ScZnGa (P-62m)
functional: DFT (PBEsol)
formation enthalpy: -0.48 eV/atom

SnPt3S3Se5 (Pm)
functional: DFT (LDA)
remark: doubtful: it includes the strain energy of another functional's geometry
formation enthalpy: -0.43 eV/atom

La2Ru4GeSb3 (P-4m2)
functional: DFT (PBEsol)
formation enthalpy: -0.51 eV/atom

Bi2 Sb2 Sc2 Te9 (Cm, #8)
functional: r2SCAN+D3(BJ)
formation enthalpy: -0.61 eV/atom

Au3 Ga3 S3 Se1 Te2 (Cm, #8)
functional: vdW-DF3-opt2
remark: doubtful: it includes the strain energy of another functional's geometry
formation enthalpy: -0.18 eV/atom

Co2 Cu2 Mo1 Zr3 (P4mm, #99)
functional: OFR2
remark: doubtful: it includes the strain energy of another functional's geometry
formation enthalpy: -0.01 eV/atom

Cr2 N5 Nb2 V1 (P-1, #2), chemically ordered, P-1
functional: hybrid DFT (HSE06)
remark: doubtful: it includes the strain energy of another functional's geometry
formation enthalpy: -0.98 eV/atom

Ag1 Cu1 In2 Ni2 (P-6m2, #187)
functional: TM
remark: doubtful: it includes the strain energy of another functional's geometry
formation enthalpy: 0.08 eV/atom

NiWP2 (P63/mmc)
functional: DFT (PBEsol)
formation enthalpy: -0.57 eV/atom

Ca2Cu2Cr2TeS5 (Pm)
functional: WC
remark: doubtful: it includes the strain energy of another functional's geometry
formation enthalpy: -1.01 eV/atom

ordered Hf0.25Ti0.25Zr0.5Se2 (C2, #5)
functional: r2SCAN+D3(BJ)
formation enthalpy: -1.50 eV/atom

Al2 Ba1 Pt1 (Cmcm, #63)
functional: DFT (r2SCAN)
remark: doubtful: it includes the strain energy of another functional's geometry
formation enthalpy: -0.86 eV/atom

Ag3SH2 (Immm)
functional: DFT (PBEsol)
formation enthalpy: 0.18 eV/atom

Ba2 Nb1 O4 (I4/mmm, #139)
functional: DFT (r2SCAN)
formation enthalpy: -3.07 eV/atom

Pd4 V5 W3 (I4mm, #107), I4mm configuration, 33% heteroatomic pairs
functional: r2SCAN+SOC
remark: doubtful: it includes the strain energy of another functional's geometry
formation enthalpy: -0.07 eV/atom

Gd3 Mg1 O1 (R-3m, #166)
functional: SevenNet-0 (machine-learned potential)
formation enthalpy: -1.23 eV/atom

Al4Ti3O12 (R-3)
functional: MACE-MPA-0 (machine-learned potential)
formation enthalpy: -3.10 eV/atom

Cr6 Ni1 Pt1 (Pm-3, #200)
functional: DFT (LDA)
formation enthalpy: 0.01 eV/atom

As1 B7 N3 P3 (Imm2, #44)
functional: DFT (PBEsol)
formation enthalpy: -0.29 eV/atom

Cu1 I6 Rh1 (C2/m, #12)
functional: PET-MAD-S 1.6 (machine-learned potential)
remark: doubtful: it includes the strain energy of another functional's geometry
formation enthalpy: -0.35 eV/atom

Ga1 P1 Si1 (R3m, #160)
functional: OFR2
formation enthalpy: -0.29 eV/atom

C4 Hf2 Si1 Ti1 (P3m1, #156), P3m1 configuration, 10% heteroatomic pairs
functional: hybrid DFT (HSE06)
formation enthalpy: -0.27 eV/atom

Mo2 Nb1 S3 Se1 Te2 (Cm, #8)
functional: MACE-MPA-0 (machine-learned potential)
remark: doubtful: it includes the strain energy of another functional's geometry
formation enthalpy: -0.64 eV/atom

Al2PoTe2 (Imm2)
functional: DFT (r2SCAN)
formation enthalpy: -0.46 eV/atom